Computed values

Cd2Cs3Cl2F5 (I4/mmm) was studied in HSE06 hybrid DFT, where its computed smallest direct gap equals 5.16 eV.